Simulation summary

baddeleyite-type hafnium oxide, iridium-on-hafnium substitution (IrHf), net spin moment: 1 μB for charge 0, 0 μB for charge -1
functional: DD-r2SCAN
acceptor ionization energy (0/-1): 3.03 eV
E$_{c}$ − ε(0/-1): 3.55 eV

interstitial O in a-InGaZnO$_{4}$ at a reduced density of 5.24 g/cm³, site whose relaxed q = 0 state is a peroxy group, bonds in Å: first O to Ga 1.93 and In 2.28, second O to Zn 1.96 and In 2.22
functional: HSE06 (relaxed in HSE06)
remark: a learned potential made the glass; not checked against measurements, and a related check on crystals missed; one site in one model
ε(0/-2) − E$_{v}$: 1.57 eV

silicon, vacancy–aluminum complex (VSi–AlSi), net spin moment: 0 μB for charge +1, 1 μB for charge 0
functional: HISS
remark: this method missed its lab check
ε(+1/0) − E$_{v}$: 0.34 eV
donor ionization energy (+1/0): 1.08 eV

yttrium atom replacing molybdenum in a free-standing 2H-MoSe$_{2}$ monolayer
functional: rev-vdW-DF2
remark: such values missed their lab check
ε(+1/0) − E$_{v}$: -0.18 eV
donor ionization energy (+1/0): 1.68 eV
ε(+1/0) − E$_{vac}$: -5.72 eV
acceptor ionization energy (0/-1): 0.63 eV
E$_{c}$ − ε(0/-1): 0.87 eV
ε(0/-1) − E$_{vac}$: -4.91 eV

barium interstitial in methylated silica glass (SiCOH) with two methyls per three silicon atoms, cell average, taking the minimum-energy configuration from each cell
functional: r2SCAN
remark: not checked against measurements; the glass is a bond-switching model
ε(+2/0) − E$_{v}$: 4.05 eV

ordered InAs$_{0.25}$P$_{0.75}$ [No. 215], titanium interstitial ($\mathrm{Ti_{i}}$), atomically ordered alloy
functional: G₀W₀@r2SCAN + r2SCAN+rVV10 relaxation energies
remark: a lower state may be missing; less sure for a partly filled d or f shell; a charge may not be stable; an unsure finite-size correction; not converged with the cell's size; not checked against measurements
ε(+4/+3) − E$_{v}$: 0.34 eV

indium nitride, titanium interstitial ($\mathrm{Ti_{i}}$)
functional: HSE06 + a hydrogenic model with r2SCAN's band mass
remark: an unsure finite-size correction; a lower state may be missing; less sure for a partly filled d or f shell; this method missed its lab check
ε(+1/0) − E$_{v}$: 0.68 eV
donor ionization energy (+1/0): 0.00 eV

Nb on Mo's site beside N on S's site in free-standing monolayer 2H-MoS2
functional: r2SCAN+rVV10 + spin-orbit coupling
remark: such values missed their lab check
acceptor ionization energy (0/-1): 0.85 eV
E$_{c}$ − ε(0/-1): 0.88 eV
ε(0/-1) − E$_{vac}$: -5.27 eV
ε(-1/-2) − E$_{v}$: 1.90 eV
E$_{c}$ − ε(-1/-2): -0.17 eV
ε(-1/-2) − E$_{vac}$: -4.23 eV

cadmium telluride, vanadium-on-cadmium substitution
functional: DD-RSH-CAM
remark: spin-orbit coupling matters here, and is left out; less sure for a partly filled d or f shell; this method missed its lab check
ε(+1/0) − E$_{v}$: 0.45 eV
donor ionization energy (+1/0): 1.51 eV

sapphire (alumina), rhenium-on-aluminum substitution (ReAl)
functional: r2SCAN with HSE06 band edges
remark: spin-orbit coupling matters here, and is left out; less sure for a partly filled d or f shell; the host's gap may be too narrow
ε(+2/+1) − E$_{v}$: 2.08 eV
E$_{c}$ − ε(+2/+1): 6.03 eV
ε(+1/0) − E$_{v}$: 4.80 eV
donor ionization energy (+1/0): 3.31 eV
acceptor ionization energy (0/-1): 6.10 eV
E$_{c}$ − ε(0/-1): 2.01 eV

Bi_Ga point defect in suspended monolayer GaSe
functional: HSE06
remark: such values missed their lab check
ε(+1/0) − E$_{v}$: 0.60 eV
donor ionization energy (+1/0): 2.25 eV
ε(+1/0) − E$_{vac}$: -5.71 eV
acceptor ionization energy (0/-1): 2.54 eV
E$_{c}$ − ε(0/-1): 0.31 eV
ε(0/-1) − E$_{vac}$: -3.77 eV

α-quartz SiO2 [P3221], Zn on Si's site, net spin 1 μB at charge -1 and 0 μB at charge -2
functional: r2SCAN
remark: this method missed its lab check
ε(-1/-2) − E$_{v}$: 2.82 eV
E$_{c}$ − ε(-1/-2): 3.79 eV

Y on W's site beside a vacancy of S in free-standing monolayer 2H-WS2
functional: dielectric-dependent range-separated hybrid r2SCAN
remark: such values missed their lab check
ε(-1/-2) − E$_{v}$: 2.40 eV
E$_{c}$ − ε(-1/-2): 0.52 eV
ε(-1/-2) − E$_{vac}$: -4.03 eV

rhombohedral barium titanate, carbon interstitial ($\mathrm{C_{i}}$)
functional: G₀W₀@r2SCAN + r2SCAN relaxation energies
remark: a lower state may be missing; the host's gap is unsure; not converged with the cell's size; not checked against measurements
ε(-1/-2) − E$_{v}$: 3.55 eV

a vacancy of Se beside a vacancy of Se in free-standing monolayer PdSe2 (pentagonal)
functional: r2SCAN+rVV10 + spin-orbit coupling
remark: such values missed their lab check
ε(+1/0) − E$_{v}$: 0.06 eV
donor ionization energy (+1/0): 1.54 eV
ε(+1/0) − E$_{vac}$: -5.54 eV
acceptor ionization energy (0/-1): 1.31 eV
E$_{c}$ − ε(0/-1): 0.29 eV
ε(0/-1) − E$_{vac}$: -4.29 eV

tellurium atom replacing molybdenum in a free-standing 2H-MoTe$_{2}$ monolayer
functional: HSE06
remark: such values missed their lab check
ε(+2/+1) − E$_{v}$: -0.38 eV
E$_{c}$ − ε(+2/+1): 1.95 eV
ε(+2/+1) − E$_{vac}$: -5.60 eV
ε(+1/0) − E$_{v}$: 0.24 eV
donor ionization energy (+1/0): 1.33 eV
ε(+1/0) − E$_{vac}$: -4.98 eV

B-niobium pentoxide [No. 15], tantalum interstitial ($\mathrm{Ta_{i}}$)
functional: DD-RSH-CAM
remark: a lower state may be missing; spin-orbit coupling matters here, and is left out; less sure for a partly filled d or f shell; a charge may not be stable; the guest may have taken a host atom's site; this method missed its lab check
ε(+3/+2) − E$_{v}$: 4.15 eV
E$_{c}$ − ε(+3/+2): 0.81 eV

wurtzite AlN [P63mc], interstitial Mn
functional: r2SCAN with HSE06 band edges
remark: a lower state may be missing; less sure for a partly filled d or f shell; a charge may not be stable; an unsure finite-size correction; the host's gap may be too narrow
ε(+4/+3) − E$_{v}$: 0.30 eV
E$_{c}$ − ε(+4/+3): 5.30 eV

beta-silicon carbide, aluminum-on-carbon substitution (AlC)
functional: DD-RSH-CAM
remark: a charge may not be stable; an unsure finite-size correction; this method missed its lab check
ε(+5/+4) − E$_{v}$: 0.22 eV
E$_{c}$ − ε(+5/+4): 2.22 eV

c-boron nitride, aluminum interstitial ($\mathrm{Al_{i}}$)
functional: r2SCAN with HSE06 band edges
remark: a lower state may be missing; the guest may have taken a host atom's site; not converged with the cell's size; the host's gap may be too narrow
acceptor ionization energy (0/-1): 4.87 eV
E$_{c}$ − ε(0/-1): 0.92 eV

Hf vacancy in freestanding monolayer 1T-HfS$_{2}$
functional: r2SCAN+rVV10 + spin-orbit coupling
remark: one charge is never the lowest in HSE06 (negative U); such values missed their lab check
ε(+1/0) − E$_{v}$: -0.24 eV
donor ionization energy (+1/0): 1.80 eV
ε(+1/0) − E$_{vac}$: -6.88 eV
acceptor ionization energy (0/-1): 1.31 eV
E$_{c}$ − ε(0/-1): 0.26 eV
ε(0/-1) − E$_{vac}$: -5.33 eV

antiferroelectric lead zirconate, cadmium-on-lead substitution (CdPb), 4h lattice site, first shell of 8 O atoms, mean neighbour separation 2.73 Å
functional: G₀W₀@r2SCAN + r2SCAN relaxation energies
remark: may be too deep; the host's gap is unsure; not converged with the cell's size; not checked against measurements
ε(0/-2) − E$_{v}$: 3.24 eV

zinc-blende AlAs [F-43m], Ti on Al's site
functional: r2SCAN with HSE06 band edges
remark: less sure for a partly filled d or f shell; this method missed its lab check
ε(+1/0) − E$_{v}$: 1.01 eV
donor ionization energy (+1/0): 1.08 eV
acceptor ionization energy (0/-1): 1.81 eV
E$_{c}$ − ε(0/-1): 0.28 eV

ordered Sc$_{0.125}$Al$_{0.875}$N [No. 8], tantalum interstitial ($\mathrm{Ta_{i}}$), atomically ordered alloy
functional: r2SCAN with HSE06 band edges
remark: a lower state may be missing; spin-orbit coupling matters here, and is left out; less sure for a partly filled d or f shell; an unsure finite-size correction; the host's gap may be too narrow
ε(+5/+4) − E$_{v}$: 1.45 eV
E$_{c}$ − ε(+5/+4): 3.90 eV
ε(+4/+3) − E$_{v}$: 1.88 eV
E$_{c}$ − ε(+4/+3): 3.47 eV
ε(+3/+2) − E$_{v}$: 2.84 eV
E$_{c}$ − ε(+3/+2): 2.51 eV

germanium, substitutional phosphorus atom (PGe)
functional: HSE06 + a hydrogenic model with r2SCAN's band mass
remark: an unsure finite-size correction; spin-orbit coupling matters here, and is left out; too shallow, from the light mass at Γ; not converged with the cell's size; this method missed its lab check
ε(+1/0) − E$_{v}$: 0.76 eV
donor ionization energy (+1/0): 0.00 eV
lab value: Ge (Fd-3m): defect level below the conduction band 0.012 eV (for P, shallow donor); Ge (diamond, Fd-3m): defect level below the conduction band 0.013 eV (for P, donor)

gallium nitride, antimony-on-nitrogen substitution (SbN), net spin moment: 1 μB for charge +3, 2 μB for charge +2
functional: DD-r2SCAN
remark: the spin is unsure
ε(+3/+2) − E$_{v}$: 0.30 eV
E$_{c}$ − ε(+3/+2): 3.39 eV

wurtzite ZnO [P63mc], Br on O's site
functional: HSE06 + a hydrogenic model with r2SCAN's band mass
remark: the host's gap may be too narrow; this method missed its lab check
ε(+1/0) − E$_{v}$: 2.51 eV
donor ionization energy (+1/0): 0.03 eV

beta-Si3N4 [P63/m], Se on N's site, in its lowest form at each charge
functional: HSE06
remark: a doubtful state; its two charges lie on unlike sites or axes; not checked against measurements
ε(+1/-1) − E$_{v}$: 3.84 eV
linear pressure coefficient of ε(+1/-1) − E$_{VBM}$: 4 meV/GPa
pressure coefficient of E$_{C}$ − ε(+1/-1): 9 meV/GPa

wurtzite cadmium sulfide [No. 186], germanium-on-cadmium substitution (GeCd)
functional: HSE06
ε(+2/0) − E$_{v}$: 1.50 eV
E$_{c}$ − ε(+2/0): 0.73 eV

O interstitial in amorphous In-Ga-Zn-O (In:Ga:Zn = 10:1:1), site giving a peroxo group in the 0 state, bound through one O to two In at 2.09 and 2.24 Å and through the other to Zn at 2.06 Å and In at 2.14 Å
functional: HSE06
remark: a learned potential made the glass; not checked against measurements, and a related check on crystals missed; one site in one model
ε(0/-2) − E$_{v}$: 1.41 eV

HfZrO4 [P21], In on Hf's site, an ordered alloy
functional: DD-RSH-CAM
remark: this method missed its lab check
ε(+1/-1) − E$_{v}$: 1.68 eV
E$_{c}$ − ε(+1/-1): 5.06 eV

romarchite (tin monoxide), rhodium-on-tin substitution (RhSn)
functional: DD-RSH-CAM
remark: an unsure finite-size correction; less sure for a partly filled d or f shell; the host's gap may be too wide; this method missed its lab check
acceptor ionization energy (0/-1): 0.15 eV
E$_{c}$ − ε(0/-1): 0.35 eV